crystal & space group & theory & largest spin moment on one atom [μB] \\
\hline
MnNaK$_{2}$Cl$_{6}$ & I4/m, #87 & r2SCAN & 3.746 \\